Calculated properties

Crystal & Case & Functional & Remark & Result \\
\hline
amorphous mixed oxide of indium, gallium and zinc in the atomic proportions 2:2:1 & O atom (of a hydroxyl; neighbours Zn at 2.02 Å (which has 4 O), In at 2.12 Å (5 O); H at 0.978 Å; 0.98 Å from the defect) at interstitial H (charge +1; as a hydroxyl; nearest metals Zn at 2.4 Å, In at 2.4 Å, Zn at 2.6 Å, Ga at 2.7 Å and Zn at 2.9 Å), 1 eV broadening, energy scale calibrated to ZnO's measured peak & LAK with a full core hole on r²SCAN geometries & not checked against measurements; a learned potential made the glass & O K-edge absorption cross section at the 1st of 2 peaks 1.24 Mb; σ_peak (O K-edge, 2nd of 2 peaks) 0.45 Mb \\
clean Si(100)-p(2×2) with buckled dimers & N atom (in C6H18N3Ti; bonded to 2 C and Ti; one of 2 alike) of the adsorbed product of the step Ti(NMe2)4 → Ti(NMe2)3* + NMe2*, coverage 0.85 per nm² & r²SCAN ΔSCF on r²SCAN+rVV10 geometries & not checked against measurements; the product may have lower forms & N 1s binding energy shift relative to N bonded to 2 C and Ti in gas-phase TDMAT 0.66 eV; initial-state part of the N 1s shift (relative to N bonded to 2 C and Ti in gaseous Ti(NMe2)4) 2.32 eV; final-state (screening) part of the N 1s shift (relative to N bonded to 2 C and Ti in gaseous Ti(NMe2)4) -1.66 eV \\